crystal; case; functional; lower bound on the transition state's imaginary frequency [cm-1]
α-cristobalite SiO2(101) with a single-silanol density of 4.9 nm⁻²; "reaction O-ZnCl* + H2O → O-Zn(OH)* + HCl (co-reactant's ligand exchange; following O-H* + ZnCl2 → O-ZnCl* + HCl; the grafted Zn is bonded to one O and one OH of the surface), computational cell spanning 1.63 nm^2"; r2SCAN+rVV10; 555